{"compound": "Cu₃IrNiPt", "space_group": "P3m1, #156", "system": "m/n superlattice, m = 2, n = 2", "method": "PBE", "calculated density [g/cm³]": 13.36, "nearest-neighbor distance averaged over all atoms [Å]": 2.585, "a [Å]": 2.669, "unit-cell edge length c [Å]": 25.65, "average distance from Pt to its 12 nearest neighbors [Å]": 2.708, "average distance from Ni to its 12 nearest neighbors [Å]": 2.606}
{"compound": "HfZrCN", "space_group": "P-6m2", "system": "2 + 2 superlattice", "method": "PBE", "calculated density [g/cm³]": 9.882, "nearest-neighbor distance averaged over all atoms [Å]": 2.286, "a [Å]": 3.224, "unit-cell edge length c [Å]": 11.04, "average distance from N to its 6 nearest neighbors [Å]": 2.335, "average distance from C to its 6 nearest neighbors [Å]": 2.301}
{"compound": "GePd₂Si", "space_group": "P2₁/c, #14", "system": "m/n superlattice, m = 2, n = 2", "method": "PBEsol", "calculated density [g/cm³]": 8.562, "nearest-neighbor distance averaged over all atoms [Å]": 2.455, "a [Å]": 6.900, "b-axis length [Å]": 6.194, "unit-cell edge length c [Å]": 5.692, "angle β between the conventional lattice vectors a and c [degrees]": 90.06}
{"compound": "FePRuSi", "space_group": "Pm, #6", "system": "m/n superlattice, m = 2, n = 2", "method": "PBEsol", "calculated density [g/cm³]": 7.361, "nearest-neighbor distance averaged over all atoms [Å]": 2.296, "a [Å]": 6.089, "b-axis length [Å]": 2.946, "unit-cell edge length c [Å]": 10.86, "angle β between the conventional lattice vectors a and c [degrees]": 90.00}
{"compound": "AgCuIn₂S₄", "space_group": "P4̄m2, #115", "system": "m/n superlattice, m = 2, n = 2", "method": "PBEsol", "calculated density [g/cm³]": 4.946, "nearest-neighbor distance averaged over all atoms [Å]": 2.409, "a [Å]": 3.946, "unit-cell edge length c [Å]": 22.82, "average distance from Cu to its 4 nearest neighbors [Å]": 2.292, "average distance from Ag to its 4 nearest neighbors [Å]": 2.497}
{"compound": "C₂NbZr", "space_group": "P4/mmm, #123", "method": "PBE", "calculated density [g/cm³]": 7.148, "nearest-neighbor distance averaged over all atoms [Å]": 2.285, "a [Å]": 3.252, "unit-cell edge length c [Å]": 4.571, "average distance from C to its 6 nearest neighbors [Å]": 2.295}
{"compound": "GeO₄Si", "space_group": "Cmmm, #65", "system": "m/n superlattice, m = 1, n = 1", "method": "PBE", "calculated density [g/cm³]": 5.136, "nearest-neighbor distance averaged over all atoms [Å]": 1.824, "a [Å]": 6.131, "b-axis length [Å]": 6.206, "unit-cell edge length c [Å]": 2.799, "average distance from Ge to its 6 nearest neighbors [Å]": 1.900}
{"compound": "AgAl₂Cu₃Ni₂", "space_group": "Pmm2, #25", "method": "r²SCAN", "calculated density [g/cm³]": 7.829, "nearest-neighbor distance averaged over all atoms [Å]": 2.532, "a [Å]": 3.705, "b-axis length [Å]": 3.720, "unit-cell edge length c [Å]": 7.232, "average distance from Al to its 12 nearest neighbors [Å]": 2.604}
{"compound": "HfO₈Ti₂Zr", "space_group": "P2, #3", "system": "m/n superlattice, m = 1, n = 1", "method": "PBEsol", "calculated density [g/cm³]": 6.103, "nearest-neighbor distance averaged over all atoms [Å]": 1.953, "a [Å]": 4.712, "b-axis length [Å]": 5.618, "unit-cell edge length c [Å]": 5.072, "angle β between the conventional lattice vectors a and c [degrees]": 90.31}
{"compound": "Co₂Ir₂PtRu", "space_group": "Pm, #6", "system": "m/n superlattice, m = 1, n = 1", "method": "LDA", "calculated density [g/cm³]": 17.25, "nearest-neighbor distance averaged over all atoms [Å]": 2.519, "a [Å]": 4.606, "b-axis length [Å]": 2.645, "unit-cell edge length c [Å]": 6.309, "angle β between the conventional lattice vectors a and c [degrees]": 90.31}
{"compound": "Cu6GaSn", "space_group": "P-3m1", "system": "2 + 2 superlattice", "method": "PBE", "calculated density [g/cm³]": 8.606, "nearest-neighbor distance averaged over all atoms [Å]": 2.609, "a [Å]": 5.403, "unit-cell edge length c [Å]": 8.696, "average distance from Sn to its 12 nearest neighbors [Å]": 2.728, "average distance from Ga to its 12 nearest neighbors [Å]": 2.676}
{"compound": "AsCdIMn", "space_group": "P3m1, #156", "method": "PBE", "calculated density [g/cm³]": 6.073, "nearest-neighbor distance averaged over all atoms [Å]": 2.786, "a [Å]": 4.019, "unit-cell edge length c [Å]": 7.218, "average distance from As to its 3 nearest neighbors [Å]": 2.597}
{"compound": "S₂V", "space_group": "I4̄2d, #122", "method": "PBE", "calculated density [g/cm³]": 2.522, "nearest-neighbor distance averaged over all atoms [Å]": 2.214, "a [Å]": 5.525, "unit-cell edge length c [Å]": 9.926, "average distance from V to its 4 nearest neighbors [Å]": 2.214}
{"compound": "In2NaLiO2", "space_group": "P4/mmm", "system": "2 + 2 superlattice", "method": "PBE", "calculated density [g/cm³]": 5.113, "nearest-neighbor distance averaged over all atoms [Å]": 2.259, "a [Å]": 3.244, "unit-cell edge length c [Å]": 18.00, "average distance from Li to its 4 nearest neighbors [Å]": 2.294, "average distance from Na to its 4 nearest neighbors [Å]": 2.294}
{"compound": "Al₂CO", "space_group": "R3m, #160", "method": "PBEsol", "calculated density [g/cm³]": 2.987, "nearest-neighbor distance averaged over all atoms [Å]": 1.915, "a [Å]": 3.231, "unit-cell edge length c [Å]": 15.12, "average distance from Al to its 4 nearest neighbors [Å]": 1.953, "observed": "Al2CO (wurtzite, P63mc): density = 3.09 g/cm³ (X-ray density)"}
{"compound": "GeNiPdSi", "space_group": "Pmm2, #25", "method": "r²SCAN", "calculated density [g/cm³]": 8.103, "nearest-neighbor distance averaged over all atoms [Å]": 2.371, "a [Å]": 3.284, "b-axis length [Å]": 3.347, "unit-cell edge length c [Å]": 4.956, "average distance from Pd to its 12 nearest neighbors [Å]": 2.756}